Calculated properties

crystal & system & theory & remark & binding energy E$_{b}$ of the carbon 1s level with respect to the vacuum level of the surface without adsorbates (calibrated to one measured line) [eV] \\
\hline
hydroxylated monoclinic HfO2(-111), with 2.3 terminal OH and 2.3 bridging OH per nm² & C atom (in C2H6Al; bonded to 3 H and Al, and to Hf of the surface) of the adsorbed product of the step O-H* + AlMe3 → O-AlMe2* + CH4, coverage 0.76 per nm² & r2SCAN ΔSCF on r2SCAN+rVV10 geometries & its lab check passed, but had no case like this; the product may have lower forms & 288.67 \\